r2SCAN molecular dynamics gives the recoil ejection of Si(OH) from the surface of 4H-SiC(0001), with one OH on each top Si atom (kick along the outward normal to the group Si(OH) as a whole, which has 3 Si-C bonds to the surface and whose Si lies 2.06 Å below the highest atom, 0.98 nm² cell at 0 K) (remark: not checked against measurements) an outward kinetic energy left to the Si(OH) once it has escaped (estimated after a recoil of 13.73 eV) of 0.49 eV and an outward kinetic energy left to the Si(OH) once it has escaped (estimated after a recoil of 14.49 eV) of 1.46 eV.